First-principles data

[r²SCAN] ZrTaCN [R3m] (remark: metallic, and in good metals electrons carry most of the heat): carrier thermal conductivity at 300 K according to the Wiedemann–Franz law = 36 W/m-K, ratio of bulk to shear moduli (K/G) = 1.61, longitudinal speed of sound = 7.04 km/s, S-wave velocity VS = 4.10 km/s, Debye-averaged speed of sound = 4.55 km/s, T_Debye = 597 K, minimum lattice thermal conductivity = 1.6 W/m-K
[r²SCAN] Al4Zn3AgLa2 [P-4m2, #115] (remark: metallic, and in good metals electrons carry most of the heat): carrier thermal conductivity at 300 K according to the Wiedemann–Franz law = 40 W/m-K, ratio of bulk to shear moduli (K/G) = 1.62, longitudinal speed of sound = 5.04 km/s, S-wave velocity VS = 2.93 km/s, Debye-averaged speed of sound = 3.25 km/s, T_Debye = 355 K, minimum lattice thermal conductivity = 0.82 W/m-K
[r²SCAN] Pt2PdSr2 [Immm, #71] (remark: metallic, and in good metals electrons carry most of the heat): carrier thermal conductivity at 300 K according to the Wiedemann–Franz law = 32 W/m-K, ratio of bulk to shear moduli (K/G) = 2.58, longitudinal speed of sound = 3.66 km/s, S-wave velocity VS = 1.85 km/s, Debye-averaged speed of sound = 2.07 km/s, T_Debye = 217 K, minimum lattice thermal conductivity = 0.50 W/m-K
[r²SCAN] TaZr3C2N2 [R-3m, #166] (remark: metallic, and in good metals electrons carry most of the heat): carrier thermal conductivity at 300 K according to the Wiedemann–Franz law = 39 W/m-K, ratio of bulk to shear moduli (K/G) = 1.48, longitudinal speed of sound = 7.68 km/s, S-wave velocity VS = 4.58 km/s, Debye-averaged speed of sound = 5.07 km/s, T_Debye = 659 K, minimum lattice thermal conductivity = 1.8 W/m-K
[r²SCAN] Cu3Si [Pm-3m, #221] (remark: metallic, and in good metals electrons carry most of the heat): carrier thermal conductivity at 300 K according to the Wiedemann–Franz law = 140 W/m-K, ratio of bulk to shear moduli (K/G) = 2.46, longitudinal speed of sound = 5.69 km/s, S-wave velocity VS = 2.92 km/s, Debye-averaged speed of sound = 3.27 km/s, T_Debye = 430 K, minimum lattice thermal conductivity = 1.2 W/m-K
[r²SCAN] PtIrMoTa [Pmmm, #47] (remark: metallic, and in good metals electrons carry most of the heat): carrier thermal conductivity at 300 K according to the Wiedemann–Franz law = 82 W/m-K, ratio of bulk to shear moduli (K/G) = 1.83, longitudinal speed of sound = 5.38 km/s, S-wave velocity VS = 3.03 km/s, Debye-averaged speed of sound = 3.37 km/s, T_Debye = 403 K, minimum lattice thermal conductivity = 1.0 W/m-K
[r²SCAN] ZnLaCa [I4mm, #107] (remark: metallic, and in good metals electrons carry most of the heat): carrier thermal conductivity at 300 K according to the Wiedemann–Franz law = 7.0 W/m-K, ratio of bulk to shear moduli (K/G) = 1.50, longitudinal speed of sound = 3.59 km/s, S-wave velocity VS = 2.13 km/s, Debye-averaged speed of sound = 2.36 km/s, T_Debye = 224 K, minimum lattice thermal conductivity = 0.45 W/m-K
[r²SCAN] Ir2NbTiCa [I-4m2, #119] (remark: metallic, and in good metals electrons carry most of the heat): carrier thermal conductivity at 300 K according to the Wiedemann–Franz law = 29 W/m-K, ratio of bulk to shear moduli (K/G) = 3.15, longitudinal speed of sound = 4.76 km/s, S-wave velocity VS = 2.25 km/s, Debye-averaged speed of sound = 2.53 km/s, T_Debye = 277 K, minimum lattice thermal conductivity = 0.70 W/m-K
[r²SCAN] orthorhombic CoMnSi (remark: metallic, and in good metals electrons carry most of the heat): κe at 300 K (Wiedemann–Franz, PBEsol) = 13 W/m-K, ratio of bulk to shear moduli (K/G) = 1.80, longitudinal speed of sound = 6.67 km/s, S-wave velocity VS = 3.77 km/s, Debye-averaged speed of sound = 4.19 km/s, T_Debye = 545 K, minimum lattice thermal conductivity = 1.5 W/m-K
[r²SCAN] Ru2MoHf3 [P4/mmm, #123] (remark: metallic, and in good metals electrons carry most of the heat): carrier thermal conductivity at 300 K according to the Wiedemann–Franz law = 54 W/m-K, ratio of bulk to shear moduli (K/G) = 2.20, longitudinal speed of sound = 4.84 km/s, S-wave velocity VS = 2.57 km/s, Debye-averaged speed of sound = 2.88 km/s, T_Debye = 331 K, minimum lattice thermal conductivity = 0.83 W/m-K
[r²SCAN] Rh7Mg4P6 [Im-3m, #229] (remark: metallic, and in good metals electrons carry most of the heat): carrier thermal conductivity at 300 K according to the Wiedemann–Franz law = 12 W/m-K, ratio of bulk to shear moduli (K/G) = 2.02, longitudinal speed of sound = 6.34 km/s, S-wave velocity VS = 3.46 km/s, Debye-averaged speed of sound = 3.86 km/s, T_Debye = 474 K, minimum lattice thermal conductivity = 1.3 W/m-K
[r²SCAN] Zn6ScY [P4/mmm, #123] (remark: metallic, and in good metals electrons carry most of the heat): carrier thermal conductivity at 300 K according to the Wiedemann–Franz law = 43 W/m-K, ratio of bulk to shear moduli (K/G) = 2.21, longitudinal speed of sound = 4.52 km/s, S-wave velocity VS = 2.40 km/s, Debye-averaged speed of sound = 2.68 km/s, T_Debye = 313 K, minimum lattice thermal conductivity = 0.79 W/m-K
[r²SCAN] AlCo2Gd2 [Immm, #71] (remark: metallic, and in good metals electrons carry most of the heat): κe at 300 K (Wiedemann–Franz, PBEsol) = 11 W/m-K, ratio of bulk to shear moduli (K/G) = 2.61, longitudinal speed of sound = 3.88 km/s, S-wave velocity VS = 1.95 km/s, Debye-averaged speed of sound = 2.19 km/s, T_Debye = 244 K, minimum lattice thermal conductivity = 0.60 W/m-K
[r²SCAN] HfRh6Ga [P4/mmm] (remark: metallic, and in good metals electrons carry most of the heat): carrier thermal conductivity at 300 K according to the Wiedemann–Franz law = 29 W/m-K, ratio of bulk to shear moduli (K/G) = 2.43, longitudinal speed of sound = 5.45 km/s, S-wave velocity VS = 2.81 km/s, Debye-averaged speed of sound = 3.14 km/s, T_Debye = 384 K, minimum lattice thermal conductivity = 1.0 W/m-K
[r²SCAN] Zn5Cu2Ru [I4/mmm, #139] (remark: metallic, and in good metals electrons carry most of the heat): carrier thermal conductivity at 300 K according to the Wiedemann–Franz law = 34 W/m-K, ratio of bulk to shear moduli (K/G) = 2.60, longitudinal speed of sound = 4.97 km/s, S-wave velocity VS = 2.51 km/s, Debye-averaged speed of sound = 2.81 km/s, T_Debye = 356 K, minimum lattice thermal conductivity = 1.0 W/m-K
[r²SCAN] SnIn3Au2 [R3m, #160] (remark: metallic, and in good metals electrons carry most of the heat): carrier thermal conductivity at 300 K according to the Wiedemann–Franz law = 63 W/m-K, ratio of bulk to shear moduli (K/G) = 3.54, longitudinal speed of sound = 3.12 km/s, S-wave velocity VS = 1.41 km/s, Debye-averaged speed of sound = 1.59 km/s, T_Debye = 164 K, minimum lattice thermal conductivity = 0.40 W/m-K
[r²SCAN] AlZnLa [Imm2, #44] (remark: metallic, and in good metals electrons carry most of the heat): κe at 300 K (Wiedemann–Franz, PBEsol) = 14 W/m-K, ratio of bulk to shear moduli (K/G) = 1.34, longitudinal speed of sound = 4.50 km/s, S-wave velocity VS = 2.75 km/s, Debye-averaged speed of sound = 3.04 km/s, T_Debye = 318 K, minimum lattice thermal conductivity = 0.69 W/m-K
[r²SCAN] Al3AuNi4 [P4/mmm, #123] (remark: metallic, and in good metals electrons carry most of the heat): carrier thermal conductivity at 300 K according to the Wiedemann–Franz law = 93 W/m-K, ratio of bulk to shear moduli (K/G) = 2.86, longitudinal speed of sound = 5.52 km/s, S-wave velocity VS = 2.70 km/s, Debye-averaged speed of sound = 3.03 km/s, T_Debye = 391 K, minimum lattice thermal conductivity = 1.1 W/m-K
[r²SCAN] GaCuRh2 [Fm-3m, #225] (remark: metallic, and in good metals electrons carry most of the heat): carrier thermal conductivity at 300 K according to the Wiedemann–Franz law = 110 W/m-K, ratio of bulk to shear moduli (K/G) = 2.58, longitudinal speed of sound = 5.52 km/s, S-wave velocity VS = 2.79 km/s, Debye-averaged speed of sound = 3.13 km/s, T_Debye = 395 K, minimum lattice thermal conductivity = 1.1 W/m-K
[r²SCAN] InRh4Sc3 [R-3m, #166] (remark: metallic, and in good metals electrons carry most of the heat): carrier thermal conductivity at 300 K according to the Wiedemann–Franz law = 40 W/m-K, ratio of bulk to shear moduli (K/G) = 2.26, longitudinal speed of sound = 5.47 km/s, S-wave velocity VS = 2.88 km/s, Debye-averaged speed of sound = 3.22 km/s, T_Debye = 377 K, minimum lattice thermal conductivity = 0.97 W/m-K
[r²SCAN] LaMgPtGe2 [I-4m2] (remark: metallic, and in good metals electrons carry most of the heat): carrier thermal conductivity at 300 K according to the Wiedemann–Franz law = 34 W/m-K, ratio of bulk to shear moduli (K/G) = 1.75, longitudinal speed of sound = 4.59 km/s, S-wave velocity VS = 2.61 km/s, Debye-averaged speed of sound = 2.91 km/s, T_Debye = 319 K, minimum lattice thermal conductivity = 0.74 W/m-K
[r²SCAN] Ti4Ga3 [P6/mmm] (remark: metallic, and in good metals electrons carry most of the heat): carrier thermal conductivity at 300 K according to the Wiedemann–Franz law = 43 W/m-K, ratio of bulk to shear moduli (K/G) = 1.24, longitudinal speed of sound = 6.64 km/s, S-wave velocity VS = 4.14 km/s, Debye-averaged speed of sound = 4.56 km/s, T_Debye = 544 K, minimum lattice thermal conductivity = 1.3 W/m-K
[r²SCAN] GaAg3La [Cm, #8] (remark: metallic, and in good metals electrons carry most of the heat): κe at 300 K (Wiedemann–Franz, PBEsol) = 15 W/m-K, ratio of bulk to shear moduli (K/G) = 4.82, longitudinal speed of sound = 3.33 km/s, S-wave velocity VS = 1.34 km/s, Debye-averaged speed of sound = 1.52 km/s, T_Debye = 163 K, minimum lattice thermal conductivity = 0.43 W/m-K
[r²SCAN] CuHfSi2 [P4/nmm, #129] (remark: metallic, and in good metals electrons carry most of the heat): carrier thermal conductivity at 300 K according to the Wiedemann–Franz law = 36 W/m-K, ratio of bulk to shear moduli (K/G) = 1.52, longitudinal speed of sound = 5.71 km/s, S-wave velocity VS = 3.38 km/s, Debye-averaged speed of sound = 3.75 km/s, T_Debye = 451 K, minimum lattice thermal conductivity = 1.1 W/m-K
[r²SCAN] Mg3La2Ba [P4/mmm, #123] (remark: metallic, and in good metals electrons carry most of the heat): κe at 300 K (Wiedemann–Franz, PBEsol) = 9.7 W/m-K, ratio of bulk to shear moduli (K/G) = 1.61, longitudinal speed of sound = 3.53 km/s, S-wave velocity VS = 2.06 km/s, Debye-averaged speed of sound = 2.28 km/s, T_Debye = 209 K, minimum lattice thermal conductivity = 0.40 W/m-K
[r²SCAN] AlIr2HfCa [I-4m2, #119] (remark: metallic, and in good metals electrons carry most of the heat): carrier thermal conductivity at 300 K according to the Wiedemann–Franz law = 28 W/m-K, ratio of bulk to shear moduli (K/G) = 3.51, longitudinal speed of sound = 4.15 km/s, S-wave velocity VS = 1.88 km/s, Debye-averaged speed of sound = 2.12 km/s, T_Debye = 233 K, minimum lattice thermal conductivity = 0.60 W/m-K
[r²SCAN] TaNbVW [F-43m] (remark: metallic, and in good metals electrons carry most of the heat): carrier thermal conductivity at 300 K according to the Wiedemann–Franz law = 51 W/m-K, ratio of bulk to shear moduli (K/G) = 2.55, longitudinal speed of sound = 4.80 km/s, S-wave velocity VS = 2.44 km/s, Debye-averaged speed of sound = 2.73 km/s, T_Debye = 319 K, minimum lattice thermal conductivity = 0.83 W/m-K
[r²SCAN] GaV4Ge [P4/mmm, #123] (remark: metallic, and in good metals electrons carry most of the heat): carrier thermal conductivity at 300 K according to the Wiedemann–Franz law = 21 W/m-K, ratio of bulk to shear moduli (K/G) = 1.41, longitudinal speed of sound = 6.09 km/s, S-wave velocity VS = 3.68 km/s, Debye-averaged speed of sound = 4.06 km/s, T_Debye = 504 K, minimum lattice thermal conductivity = 1.3 W/m-K
[r²SCAN] BaSr2CaZn [P4/mmm] (remark: metallic, and in good metals electrons carry most of the heat): carrier thermal conductivity at 300 K according to the Wiedemann–Franz law = 8.8 W/m-K, ratio of bulk to shear moduli (K/G) = 1.58, longitudinal speed of sound = 3.20 km/s, S-wave velocity VS = 1.88 km/s, Debye-averaged speed of sound = 2.08 km/s, T_Debye = 170 K, minimum lattice thermal conductivity = 0.29 W/m-K
[r²SCAN] Mg2LaCa [Fm-3m, #225] (remark: metallic, and in good metals electrons carry most of the heat): carrier thermal conductivity at 300 K according to the Wiedemann–Franz law = 18 W/m-K, ratio of bulk to shear moduli (K/G) = 1.61, longitudinal speed of sound = 4.33 km/s, S-wave velocity VS = 2.52 km/s, Debye-averaged speed of sound = 2.80 km/s, T_Debye = 264 K, minimum lattice thermal conductivity = 0.52 W/m-K
[r²SCAN] AlIn2Zr [I4/mmm, #139] (remark: metallic, and in good metals electrons carry most of the heat): carrier thermal conductivity at 300 K according to the Wiedemann–Franz law = 63 W/m-K, ratio of bulk to shear moduli (K/G) = 1.43, longitudinal speed of sound = 5.07 km/s, S-wave velocity VS = 3.05 km/s, Debye-averaged speed of sound = 3.37 km/s, T_Debye = 366 K, minimum lattice thermal conductivity = 0.83 W/m-K
[r²SCAN] In2Cu4TiMg [P4/mmm, #123] (remark: metallic, and in good metals electrons carry most of the heat): carrier thermal conductivity at 300 K according to the Wiedemann–Franz law = 40 W/m-K, ratio of bulk to shear moduli (K/G) = 2.38, longitudinal speed of sound = 4.71 km/s, S-wave velocity VS = 2.45 km/s, Debye-averaged speed of sound = 2.74 km/s, T_Debye = 328 K, minimum lattice thermal conductivity = 0.87 W/m-K